| formula | case | theory | remark | Bader charge on Hf at the site of attack [e] | partial charge (Bader) on the leaving O [e] | partial charge (Bader) on the molecule's S [e] | QTAIM charge of the transferred H atom [e] |
|---|---|---|---|---|---|---|---|
| amorphous HfSiO4 network | reaction Hf-O + H2S → Hf-SH + H-O of one molecule with one Hf-O bond, molecular precursor state for attack at Hf bonded to 6 O, leaving O bonded to 3 Hf at 97° and 151° to the target bond, a single 2.09 Å bond selected for low TS energy | r²SCAN+rVV10 | a learned potential made the glass | 2.55 | -1.30 | -0.28 | 0.08 |